First-principles data

- N atom on Rh(111) precovered with 2.5 N,N′-dimethylacetamidinate (Me-amd) groups per nm², 1.57 nm² cell, Me-amd: N,N'-dimethylacetamidinate: rev-vdW-DF2 shortest bond from adsorbate N to surface Rh 1.91 Å